Simulation summary

Compound & Space group & Case & Functional & Remark & Formation energy E$_{f}$ [eV] \\
\hline
MgAg$_{3}$ZnGa & P2$_{1}$/m & Ag$_\text{Zn}^{0}$ defect, 36-atom cell, from the pure elements & r2SCAN & - & -0.02 \\
Mg$_{2}$GeO$_{4}$ & Fddd & V$_\text{O}^{0}$ defect, 28-atom cell, from the pure elements & PBEsol & - & 3.59 \\
Hf$_{4}$TaSSe$_{9}$ & P1 & V$_\text{Se}^{0}$ defect (site 9 of 9), 30-atom cell, from the pure elements & HSE06+D3(BJ) & doubtful: it includes the strain energy of another functional's geometry & 3.42 \\
La$_{2}$RuPt$_{3}$P$_{4}$ & P$\bar{4}$m2 & V$_\text{La}^{0}$ defect, 30-atom cell, from the pure elements & PBEsol & - & 4.56 \\
InNbO$_{3}$ & - & V$_\text{In}^{0}$ defect in a sheet, 30-atom cell, from the pure elements & HSE06 & doubtful: it includes the strain energy of another functional's geometry & 1.31 \\
CaSn$_{3}$Se$_{4}$ & Cmmm & Sn$_\text{Se}^{0}$ defect (next to 1 Ca and 5 Sn), 32-atom cell, from the pure elements & PBEsol & - & 2.24 \\
CaMgGe & P4/nmm & V$_\text{Mg}^{0}$ defect, 48-atom cell, from the pure elements & r2SCAN & doubtful & 1.58 \\
Cu$_{3}$AsS$_{4}$ & P$\bar{4}$3m & As$_\text{S}^{0}$ defect, 32-atom cell, from the pure elements & vdW-DF2 & doubtful: it includes the strain energy of another functional's geometry & 1.67 \\
Sc$_{2}$In$_{2}$GaN$_{5}$ & R$\bar{3}$m & In$_\text{Sc}^{0}$ defect, 30-atom cell, from the pure elements & PET-OMAD-S (machine-learned potential) & - & 4.74 \\
TaCuAl6 & P4/mmm & neutral O interstitial, 32-atom cell, from the pure elements & r2SCAN & - & -3.26 \\
MoFeNi$_{14}$ & P4/mmm & V$_\text{Ni}^{0}$ defect (site 5 of 5), 32-atom cell, from the pure elements & r2SCAN & doubtful & 1.67 \\
Mg$_{3}$RhAg$_{2}$ & P$\bar{3}$m1 & V$_\text{Rh}^{0}$ defect, 48-atom cell, from the pure elements & TM & doubtful: it includes the strain energy of another functional's geometry & 1.23 \\
Cu2HfSSe2 & P-1 & neutral Xe interstitial, 24-atom cell, from the pure elements & r2SCAN+SOC & doubtful: it includes the strain energy of another functional's geometry & 6.25 \\
ScSnO$_{2}$ & R$\bar{3}$m & V$_\text{Sc}^{0}$ defect, 28-atom cell, from the pure elements & GAM & doubtful: it includes the strain energy of another functional's geometry & 6.57 \\
Ca$_{2}$Pt$_{3}$Zn & R$\bar{3}$m & N$_\text{i}^{0}$ defect, 24-atom cell, from the pure elements & optB88-vdW & doubtful: it includes the strain energy of another functional's geometry & 1.75 \\
Ga$_{8}$Te$_{3}$Se$_{3}$S$_{2}$ & Cm & V$_\text{S}^{0}$ defect (site 1 of 2), 32-atom cell, from the pure elements & HSE06+D3(BJ) & doubtful: it includes the strain energy of another functional's geometry & 3.58 \\